We ran r2SCAN+rVV10 on a Cl atom (in Cl3Ti; bonded to Ti) of the adsorbed product of the step TiCl3* → TiCl2* + Cl* (earlier: TiCl4 dissociates at its bond to Cl) on clean (-111)-oriented monoclinic ZrO<sub>2</sub> surface (coverage 0.75 per nm²) (remark: the product may have lower forms) and found that its chlorine–titanium bond length is 2.21 Å and its height z (z = 0 at the top heavy atom of the adsorbate-free surface) is 3.4 Å.